- HfZrO4 (P21), Si on O's site, an ordered alloy, on the 2a site with 2 Zr + 1 Hf + 1 O neighbours at a mean 2.21 Å, with the pure elements as reservoirs: rev-vdW-DF2 with HSE06 band edges (remark: an unsure finite-size correction; not checked against measurements) formation energy with the Fermi level at midgap 6.69 eV, equilibrium charge state for a mid-gap Fermi level 6 e
- diamond cubic silicon (Fd3̄m, no. 227), substitutional Te atom (Te_Si), defect charge +1, spin magnetic moment 1 μB: r2SCAN shortest Te–Si interatomic distance 2.63 Å, tellurium–silicon separation for the 2nd through 4th closest neighboring silicon atoms 2.66 Å